With LDA, we obtain for the (101) surface of ScNi2Cu4 [I4/mmm] (7.4 Å thin film) (remark: doubtful: it includes the strain energy of another functional's geometry) a surface energy of 2.20 J/m².
With PBEsol, we obtain for the (010) surface of LiC2HO2 [P-1] (4.7 Å film) a surface energy of 0.28 J/m².
With MS1, we obtain for the (110) surface of Pd5Ag [P4/mmm] (11.7 Å thin film) (remark: doubtful: it includes the strain energy of another functional's geometry) a surface energy of 1.59 J/m².
With PET-MAD-S 1.6 (machine-learned potential), we obtain for the (001) surface of LuBiO4 [P2/c] (10.8 Å thin film) (remark: doubtful) a surface energy of 1.21 J/m².
Calculations on the (11-20) surface of GaBN2 [P3m1] (7.2 Å thin film) with PBEsol yield a surface energy of 0.74 J/m².
Calculations on the (101) surface of Y5Sc4Rh4 [I4/m] (11.8 Å thin film) with r²SCAN yield a surface energy of 1.14 J/m².
Calculations on the (100) surface of YSc4AlN6 [C2/m] (14.2 Å thin film) with PET-OMat-S+D3(BJ) (machine-learned potential) (remark: doubtful: the cell's symmetry or starting geometry may have kept it from a lower structure) yield a surface energy of 3.14 J/m².
With HSE06, we obtain for the (001) surface of Lu2ZrO5 [Cmcm] (16.1 Å thin film) a surface energy of 1.41 J/m².
With r²SCAN, we obtain for the (11-20) surface of Hf3ZrBi2As2 [P3m1] (3.9 Å thin film) a surface energy of 0.90 J/m².
Calculations on the (11-20) surface of BaSrBiAt [R3m] (7.5 Å thin film) with r²SCAN yield a surface energy of 0.53 J/m².
Calculations on the (001) surface of Y3Te2S2 [C2/m] (7.2 Å film) with PET-OMat-S (machine-learned potential) yield a surface energy of 0.31 J/m².
With PBEsol, we obtain for the (10-10) surface of MgYNi2Si2 [P-3m1] (10.5 Å thin film) a surface energy of 2.16 J/m².
Calculations on the (100) surface of Hf2PdSi2 [Immm] (7.6 Å thin film) with SevenNet-l3i5 (machine-learned potential) yield a surface energy of 1.91 J/m².
With HSE06, we obtain for the (11-20) surface of K4BeP2 [R-3m] (13.8 Å thin film) a surface energy of 0.34 J/m².
With HSE06, we obtain for the (110) surface of CoNi2Cu [P4/mmm] (3.5 Å thin film) (remark: doubtful: it includes the strain energy of another functional's geometry) a surface energy of 1.57 J/m².
Calculations on the (010) surface of ZnSnAsSb [Cc] (4.3 Å thin film) with HSE06 yield a surface energy of 0.45 J/m².
Calculations on the (100) surface of BaSbO2Cl [Cmcm] (5.8 Å thin film) with PBEsol yield a surface energy of 0.69 J/m².
With PBEsol, we obtain for the (110) surface of Ta2Se3 [P21/m] (5.9 Å thin film) a surface energy of 0.46 J/m².
Calculations on the (110) surface of Ta4Mo5 [I4/mmm] (6.8 Å thin film) with EAM (force field) yield a surface energy of 2.20 J/m².
Calculations on the (11-20) surface of LaYZn2In2 [P-3m1] (7.0 Å thin film) with vdW-DF3-opt2 (remark: doubtful: it includes the strain energy of another functional's geometry) yield a surface energy of 1.24 J/m².
Calculations on the (100) surface of Pt4Zn3Ga [I4/mmm] (8.0 Å thin film) with HISS (remark: doubtful: it includes the strain energy of another functional's geometry) yield a surface energy of 1.74 J/m².
With PBEsol, we obtain for the (100) surface of CaScPt2Al [I-4m2] (6.2 Å thin film) a surface energy of 1.25 J/m².
With r²SCAN, we obtain for the (110) surface of Sc6As2S [C2/m] (3.5 Å film) a surface energy of 1.43 J/m².
With HSE06, we obtain for the (001) surface of CrNi2 [I4/mmm] (16.0 Å film) (remark: doubtful: it includes the strain energy of another functional's geometry) a surface energy of 2.18 J/m².
Calculations on the (010) surface of Sr2Ir2Sn [C2/c] (9.1 Å film) with PET-OMAD-S (machine-learned potential) yield a surface energy of 0.95 J/m².
Calculations on the (10-10) surface of ScPtNiGa [P63mc] (14.4 Å thin film) with r²SCAN yield a surface energy of 2.01 J/m².
Calculations on the (100) surface of Ga5NAs4 [Imm2] (3.8 Å thin film) with r2SCAN+SOC (remark: doubtful: it includes the strain energy of another functional's geometry) yield a surface energy of 0.48 J/m².
Calculations on the (10-11) surface of MgCrO3 [R-3] (8.2 Å film) with LDA (remark: doubtful: it includes the strain energy of another functional's geometry) yield a surface energy of 1.81 J/m².
With AM05, we obtain for the (001) surface of Rh6Zn5B [Immm] (12.2 Å thin film) (remark: doubtful: it includes the strain energy of another functional's geometry) a surface energy of 2.09 J/m².
Calculations on the (010) surface of Ga5Ge [Cmmm] (6.0 Å thin film) with HSE06 (remark: doubtful: it includes the strain energy of another functional's geometry) yield a surface energy of 0.57 J/m².
Calculations on the (11-20) surface of Mg2LaAu4Zn [R-3m] (9.0 Å thin film) with r²SCAN yield a surface energy of 0.95 J/m².
Calculations on the (001) surface of YbB12 [Fm-3m] (7.5 Å thin film) with r²SCAN yield a surface energy of 3.87 J/m².